Compound; Space group; Case; Theory; Volume [Å³/atom]
TiMo3Co8; P-4m2; +2% biaxial strain in the (001) plane; EAM (force field); 13.3
AgCu2VO4; C2/c, monoclinic; -; PBE+U; 13.8